Computed values

According to r²SCAN, Sr2CuO2I (R-3m) (remark: doubtful: two programs disagree under PBEsol) has a mean electron effective mass of 0.99 m_e. According to PBEsol, Al$_3$AsSb$_2$ (P3m1) has a mean electron effective mass of 0.10 m_e. According to MS0, LuNaTe$_2$ (R$\bar{3}$m) has a mean electron effective mass of 0.44 m_e. According to PBEsol, Cd$_2$Mg$_2$Te$_3$S (Pm) has a mean electron effective mass of 0.13 m_e. According to HSE06, PbCdSTe (Pmm2) has a mean electron effective mass of 0.22 m_e. According to PBEsol, NaRbZnS2 (P3m1) has a mean electron effective mass of 0.21 m_e. At the HSE12s level, ZnIn4Sb4S (R3m) shows a mean electron effective mass of 0.04 m_e. At the r2SCAN+D3(BJ) level, ZnSb$_2$Se (R3m) (remark: doubtful: the gap is so narrow that the bands may be inverted) shows a mean electron effective mass of 0.23 m_e.